Compound & Symmetry & Case & Functional & Electron work function [eV] \\
\hline
Co2RbSe2(101) & #139 & 3.7 Å thick layer & DFT (PBEsol) & 4.08 \\